Simulation summary

formula & symmetry & case & theory & remark & m$_h$* in the heaviest direction (HSE06) [m_0] \\
\hline
tetragonal Cu$_2$MgAl$_3$PS$_5$ & P$\bar{4}$, tetragonal & carriers: both & HSE & or more & 50 \\
orthorhombic Li$_4$Ba$_6$Mg$_2$NF$_{17}$ & Cmmm, orthorhombic & carriers: holes & HSE & or more & 50 \\